crystal	symmetry	system	theory	calculated energy gap [eV]
Al4Ir5Mo	P4/mmm	-	DFT (r2SCAN)	0.0
ordered MoP1.5As0.5 (010)	Cm	7.9 Å slab	BEEF-vdW	0.0
SnN2	Pa-3	(001) surface, 12.7 Å film	HSE12s	1.2
Ag5BiTe6	C2/m	(010) surface, 18.6 Å film	DFT (r2SCAN)	0.0
CoCu3	C2/m	(010) surface, 7.4 Å film	hybrid DFT (HSE06)	0.0
Cu2ScY (110)	P4/mmm	4.7 Å slab	hybrid DFT (HSE06)	0.0
HgCaBr2	R-3m	-	DFT-LDA	3.1
ordered Mg0.4Cd0.6S0.2Te0.8 (010)	Cm	6.7 Å slab	hybrid DFT (HSE06)	2.7
CuAg2SbTe4	I-42m	-	optPBE-vdW	0.0
AlZnY	P-62m	-	mBEEF	0.0
ordered Cd0.2Zn0.8Se0.2S0.6Te0.2	C2	-	DFT (PBEsol)	0.5
Pt2Ti	-	(010)-cut slab, ~8 Å thick, outermost Pt replaced by Pd	hybrid DFT (HSE06)	0.0
SrNi5P2	Immm	-	DFT (r2SCAN)	0.0
AuY5Te4 (001)	I4/m	6.1 Å slab	r²SCAN+SOC	0.0
Sn5AuP4 (110)	I4/mmm	11.1 Å slab	BEEF-vdW	0.0
In2Au6Pd	C2/m	-	hybrid DFT (HSE06)	0.0
Ga2Au2MgSr (10-10)	P-3m1	11.6 Å slab	hybrid DFT (HSE06)	0.0
Cd4Rb4O2SeS3	P1	-	hybrid DFT (HSE06)	2.6
SnTi2N	-	(11-20)-cut slab, slab thickness of about 8 Å, indexed in the ordered cell, Sn atoms nearest the surface replaced with Ge	DFT (r2SCAN)	0.0
BZrN2Cl	I-4m2	(100) surface, 7.8 Å film	HSE06@PBE	3.9
PtAg3	R-3m	(11-20) surface, 7.0 Å film	hybrid DFT (HSE06)	0.0
SrZn2	P63/mmc	(10-10) surface, 5.0 Å film	hybrid DFT (HSE06)	0.0
Y2NbVO8	I-4m2	-	hybrid DFT (HSE06)	5.0
Cu5NiIr	Cm	-	r²SCAN+rVV10	0.0